DFT results

With DFT-r2SCAN, we obtain for the 193Ir Mössbauer effect in Y₂Ir in No. 62 a quadrupole splitting (Ir) of 1.41 mm/s, a field gradient Vzz (Ir) of 9.14 ×10²¹ V/m² and a field gradient's asymmetry (Ir) of 0.14.